Calculated properties

The reaction CF3C2H4SH → C3H4F3S* + H* (by S-H scission) on amorphous HfO2 with 6.7 OH per nm² (1.19 nm² cell) was studied in r²SCAN+rVV10 (remark: not checked against measurements; one patch of a glass that a learned potential made; the product is barely a minimum), where its reaction energy before product desorption, relative to the separated reactants equals -1.05 eV. Within HSE06-D3(BJ)//r²SCAN+rVV10 with a ωB97M-V cluster correction, the reaction Cl(g) + H* → HCl(g) (abstraction by a radical) at a surface Ge atom next to Ge on H-passivated Si(001)-(2×1) (cell cross-section 2.36 nm² parallel to the surface) (remark: not checked against measurements) is found to have an energy of reaction between isolated reactants and isolated products of -1.35 eV, a reaction energy excluding product desorption (separated reactants to adsorbed products) of -1.54 eV and a product desorption energy of 0.19 eV. Within rev-vdW-DF2 on r²SCAN+rVV10 geometries, the reaction Si-N + H2O → Si-OH + H-N of one molecule with one Si-N bond in amorphous SiN:H containing 20 at.% hydrogen (modeled as Si44N62H26) (lowest obtained in a survey of bonds of the same type) (remark: the same calculation in r2SCAN+rVV10 missed its lab check on reaction energies; the glass is a bond-switching model; includes a lasting rearrangement of the glass) is found to have a reaction energy relative to the gas-phase molecule and the pristine glass (negative = exothermic) of -1.27 eV. The reaction O-H* + O-SiH2(NHtBu)* → (O)2SiH2* + tBuNH2 (later ligand exchange; following O-H* + SiH2(NHtBu)2 → O-SiH2(NHtBu)* + tBuNH2; the grafted Si is bonded to one O of the surface) on amorphous SiO2 with 4.1 OH/nm² (cell cross-section 1.45 nm² parallel to the surface) was studied in r²SCAN+rVV10 (remark: not checked against measurements; one patch of a glass that a learned potential made), where its reaction energy to separated products at the most favorable site found equals 0.26 eV. Within HSE06-D3(BJ)//r²SCAN+rVV10 with a ωB97M-V cluster correction, the reaction H(g) + H* → H2(g) (abstraction by a radical) at a surface Ge atom next to Si on H-passivated Si(001)-(2×1) (cell cross-section 2.36 nm² parallel to the surface) (remark: not checked against measurements) is found to have an energy of reaction between isolated reactants and isolated products of -1.41 eV, a reaction energy excluding product desorption (separated reactants to adsorbed products) of -1.45 eV and a product desorption energy of 0.03 eV. the dissociation of adsorbed CH2C into adsorbed CH2 and adsorbed atomic carbon on the Si-terminated (111) surface of C54 TiSi2 was studied in rev-vdW-DF2 (remark: not checked against measurements; the surface itself rearranges), where its reaction energy E_rxn, non-interacting separate adsorbates equals 0.05 eV. Within r²SCAN+rVV10//rev-vdW-DF2, the surface reaction CH3NH_ads → CH2NH_ads + H_ads on NiSi(111), Ni/Si termination (remark: not checked against measurements) is found to have a reaction energy E_rxn, non-interacting separate adsorbates of -0.60 eV. Within r²SCAN+rVV10//rev-vdW-DF2, CH3CH2C* → CH3CHC* + H* on Mo(110) (remark: not checked against measurements) is found to have a reaction energy E_rxn, non-interacting separate adsorbates of -0.22 eV. The reaction SiH2* → Si* + H2(g) (elimination from an adsorbed fragment; the group's H leaves with one of its own H atoms) bridging the two atoms of one dimer (Si and Si) on otherwise uncovered silicon (001) surface with 2×1 periodicity (cell cross-section 2.36 nm² parallel to the surface) was studied in rev-vdW-DF2//r²SCAN+rVV10 (remark: not checked against measurements), where its reaction energy to the separated products equals 1.40 eV, its pre-desorption reaction energy (to adsorbed products) equals 1.35 eV and its product desorption energy equals 0.06 eV. Within RPBE//rev-vdW-DF2, the elementary step RhH(PF3)2* → RhH(PF3)* + PF3* on RhAl(110) with mixed Al/Rh termination (remark: this method puts whole depositions too far uphill) is found to have a reaction energy E_rxn, non-interacting separate adsorbates of -0.42 eV. the reaction Si(CH3)2(N(C(CH3)(NCH3))(CH3))* → Me-amd* + Si(CH3)2* on Ru(0001) (Me-amd: N,N'-dimethylacetamidinate) was studied in r²SCAN+rVV10//rev-vdW-DF2 (remark: not checked against measurements), where its reaction energy E_rxn, non-interacting separate adsorbates equals -0.22 eV. Within r²SCAN+rVV10//rev-vdW-DF2, the surface step Al(C2H5)3Cl* + Ir(CO)3* → Al(C2H5)2Cl* + Ir(C2H5)(CO)3* on the Al/Ir-terminated (110) face of IrAl (remark: this method puts whole depositions too far uphill; a bond is so stretched that an adsorbate may be little more than its pieces) is found to have a reaction energy E_rxn, non-interacting separate adsorbates of -0.77 eV. Within optB88-vdW//rev-vdW-DF2, the conversion of adsorbed BH3 and adsorbed chlorine into adsorbed BH2 and adsorbed HCl on Cu(111) (remark: not checked against measurements) is found to have a reaction energy E_rxn, non-interacting separate adsorbates of 1.56 eV. the surface reaction WCl5(ad) → WCl4(ad) + Cl(ad) on the Si termination of tetragonal WSi2(112) in the presence of preadsorbed Si (14.5 atoms per nm²) (1.24 nm² of surface per periodic cell) was studied in rev-vdW-DF2 (remark: this method puts whole depositions too far uphill; the surface itself rearranges; an adsorbed state may be short-lived; the search may have missed a lower arrangement of the layer), where its reaction energy E_rxn, non-interacting separate adsorbates equals -0.83 eV. the reaction Al(acac)* → Al* + acac* on Al-terminated θ-CuAl2(001) precovered with 10.9 O per nm² (1.46 nm² cell, acac: acetylacetonate) was studied in r²SCAN+rVV10//rev-vdW-DF2 (remark: this method puts whole depositions too far uphill; the surface itself rearranges; the layer rearranges into a lower form than its reference; the layer has a lower arrangement that the search missed; may include a further rebuilding of the surface), where its reaction energy E_rxn, non-interacting separate adsorbates equals -0.50 eV. the reaction Sc(cyclo[C(CH2)CHCHCHCH])* → Sc* + cyclo[C(CH2)CHCHCHCH]* on Al/Sc-terminated Al3Sc(111) precovered with 12.1 N per nm² (1.16 nm² cell) was studied in RPBE//rev-vdW-DF2 (remark: this method puts whole depositions too far uphill; the surface itself rearranges; the layer rearranges into a lower form than its reference; the layer rearranges into a higher form than its reference, and a lower one may exist; the layer has a lower arrangement that the search missed; may include a further rebuilding of the surface), where its reaction energy E_rxn, non-interacting separate adsorbates equals 0.10 eV. Within r²SCAN+rVV10//rev-vdW-DF2, Br atom transfer from adsorbed SiBr2Cl2 to the Si-terminated Mo5Si3(110) surface, leaving SiBrCl2* (remark: not checked against measurements) is found to have a reaction energy E_rxn, non-interacting separate adsorbates of -1.79 eV. cyclo[CH2CH2CH2CH2CH2](ads) → cyclo[CH2CH2CH2CH2CH](ads) + H(ads) over Si-terminated NiSi2 (111) was studied in r²SCAN+rVV10//rev-vdW-DF2 (remark: not checked against measurements), where its reaction energy E_rxn, non-interacting separate adsorbates equals -0.66 eV. Within rev-vdW-DF2, the reaction SiF2(CH3)2* → SiF2CH3* + CH3* on W(110) (remark: not checked against measurements) is found to have a reaction energy E_rxn, non-interacting separate adsorbates of -1.09 eV. Within RPBE//rev-vdW-DF2, CHOH* → CH* + OH* on Rh(111) (remark: not checked against measurements) is found to have a reaction energy E_rxn, non-interacting separate adsorbates of -0.36 eV. H atom transfer from adsorbed CHNH to the Si-terminated TaSi2(10-12) surface, leaving CNH* was studied in optB88-vdW//rev-vdW-DF2 (remark: not checked against measurements), where its reaction energy E_rxn, non-interacting separate adsorbates equals 0.06 eV. SiH_ads → H_ads + Si_ads on the (211) surface of iridium was studied in r²SCAN+rVV10//rev-vdW-DF2 (remark: not checked against measurements), where its reaction energy E_rxn, non-interacting separate adsorbates equals -0.36 eV. Within rev-vdW-DF2, H abstraction from adsorbed AlH3(N(CH3)3), giving AlH2(N(CH3)3)* + H*, on Al-terminated Al3Ta(110) (remark: this method puts whole depositions too far uphill) is found to have a reaction energy E_rxn, non-interacting separate adsorbates of 0.34 eV. the surface reaction CH3CHNCH3_ads → CH3CNCH3_ads + H_ads on NiAl(110), Al/Ni termination was studied in optB88-vdW//rev-vdW-DF2 (remark: not checked against measurements), where its reaction energy E_rxn, non-interacting separate adsorbates equals 0.00 eV. Within r²SCAN+rVV10, the reaction Si-C + NH3 → Si-NH2 + H-C of one molecule with one Si-C bond in hydrogenated amorphous silicon carbonitride (a-SiCN:H, 39 at.% H, Si36N22C28H54 cell) (one representative 1.85 Å bond forming angles of 106°, 110° and 116° at C, with 1 H, 1 N and 2 C substituents on the attacked Si and 1 H and 3 Si on the leaving C) (remark: this method missed its lab check on reaction energies; the glass is a bond-switching model) is found to have a reaction energy relative to the gas-phase molecule and the pristine glass (negative = exothermic) of 1.09 eV. the reaction SiHI2* → SiHI* + I* on Si-terminated NbSi2(10-12) was studied in RPBE//rev-vdW-DF2 (remark: not checked against measurements), where its reaction energy E_rxn, non-interacting separate adsorbates equals -0.79 eV. Within r²SCAN+rVV10, the reaction [C4H9S]* + MoO2Cl2 → Cl* + [C4H9S]MoO2Cl at a full inhibitor layer of butanethiol (bound by BuSH + OH* → C4H9S* + H2O; 5.2 per nm²) on amorphous InGaZnO4 with 6.9 OH/nm² (cell footprint 1.16 nm²) (remark: not checked against measurements; one patch of a glass that a learned potential made; the slab has a lower form) is found to have a reaction energy before product desorption, relative to the separated reactants of -0.73 eV and a ΔE, separated reactants → separated products of 0.15 eV. *SiBrCl2 → *SiCl2 + *Br on t-MoSi2(112) (tetragonal phase, Si-terminated) was studied in RPBE//rev-vdW-DF2 (remark: not checked against measurements), where its reaction energy E_rxn, non-interacting separate adsorbates equals -0.19 eV. CH3C(O)O* → CH2C(O)O* + H* on Ni(111) was studied in rev-vdW-DF2 (remark: not checked against measurements), where its reaction energy E_rxn, non-interacting separate adsorbates equals 0.57 eV. The reaction MoCl5 → MoCl4* + Cl* at a full inhibitor layer of pivalic acid (bound by tBuCOOH + OH* → C5H9O2* + H2O; 3.6 per nm²), less one molecule per cell, on amorphous Al2O3 with 7.2 OH/nm² (cell footprint 1.11 nm²) was studied in HSE06-D3(BJ)//r²SCAN+rVV10 (remark: not checked against measurements; a surface atom is drawn up, over an unknown barrier; in the adsorbed product the ligand only bridges to the surface; one patch of a glass that a learned potential made; other bonds change too; the slab has a lower form), where its reaction energy before product desorption, relative to the separated reactants equals -2.37 eV. the elementary step CH2NC* → CH2* + CN* on CoSi(100) with mixed Co/Si termination was studied in optB88-vdW//rev-vdW-DF2 (remark: not checked against measurements), where its reaction energy E_rxn, non-interacting separate adsorbates equals -0.01 eV. The reaction B-N + NH3 → B-NH2 + H-N of one molecule with one B-N bond in amorphous SiBCN with 8% H (modelled as Si28B24N54C8H10) (at one 1.45 Å bond picked as typical, with the attacked B bonded to 2 N and 1 C, and the leaving N to 1 B and 2 Si at angles of 104° and 116° to the bond) was studied in r²SCAN+rVV10 (remark: this method missed its lab check on reaction energies; the glass is a bond-switching model; other bonds change too; this glass's gap and easiest reactions may be those of defects; the attacked bond doesn't fully break), where its reaction energy relative to the gas-phase molecule and the pristine glass (negative = exothermic) equals 0.17 eV.